When the (100) surface of CaMgAg5 (I-4m2) (7.1 Å film) is calculated with r2SCAN meta-GGA, the surface energy is 1.00 J/m2. When a Si(Pt) center in PtCu₃ (Pm3̄m) (1 out of 8) is calculated with DFT-LDA (remark: doubtful: it includes the strain energy of another functional's geometry), the substitution energy is -0.35 eV. When the (0001) surface of TaSn2 (P6222) (12.3 Å film) is calculated with optPBE-vdW, the calculated band gap is 0.00 eV. When a (111) slab of Cs₂WBr₆ (cesium hexabromotungstate(IV)) (Fm3̄m) (18.3 Å thick) is calculated with DFT (PBEsol), the work function is 4.05 eV. We ran HSE06 hybrid DFT on a (001)-oriented ordered Si₀.₅Sn₀.₅ surface (Fmmm) (d_slab = 11.0 Å, hydrogen termination) and found that its calculated smallest direct gap is 0.498 eV. We ran DFT (PBEsol) on a (110)-oriented MgPb₄Se₅ surface (C2/m) (12.0 Å thick) and found that its ionization energy is 4.70 eV. We ran HSE06 hybrid DFT on a (101̄1)-oriented CaMg₃ surface (P6₃/mmc) (15.7 Å thick) (remark: doubtful: it includes the strain energy of another functional's geometry) and found that its surface energy is 0.66 J/m2. We ran HSE06 hybrid DFT on a Sr(Ca) center in CaAg₂Se₂ (P3̄m1) (1 out of 6) and found that its calculated widest gap near the Fermi level is 1.521 eV and its calculated gap between filled and empty levels is 1.521 eV. We ran DFT (PBEsol) on a (100) film of HgTlCl (about 9 Å thick (on the ordered crystal's own axes), with I for the outermost Cl) and found that its ionization energy is 5.12 eV. We ran HSE06 hybrid DFT on the (001) surface of PbBrI (Pnma) (10.6 Å film) and found that its ionization energy is 7.02 eV. When an Au(Pd) center in PdAgZn₂ (P4/mmm) (1 out of 8) is calculated with HSE06 hybrid DFT (remark: doubtful: it includes the strain energy of another functional's geometry), the substitution energy is 1.02 eV. When a (112̄0)-oriented ordered Hg₀.₂Zn₀.₈S₀.₄Te₀.₆ surface (R3m) (6.2 Å thick) is calculated with DFT-LDA, the electron affinity is 3.74 eV.